DFT results

formula, space group, functional, atomic volume [Å3/atom]
Ni₃Cu₃Sn₂, Pmm2, LDA, 12.6